Computed values

We ran DFT-PBEsol on L1₂-ordered AgPt3 and found that its electronic density of states near the Fermi level (within about 0.4 eV) is 0.869 states/eV per atom.

We ran DFT-PBEsol on orthorhombic RuMnO4 (space group Pmmm) (-3% biaxial strain in the (001) plane) and found that its electronic density of states near the Fermi level (within about 0.4 eV) is 0.518 states/eV per atom, its spin polarization ratio near the Fermi energy is -0.11 %, its max. atomic spin moment m_s is 2.395 μ_B, its strain-induced change in total energy is 35.88 meV per atom and its average in-plane normal stress (+ tensile, − compressive) is -19.74 GPa.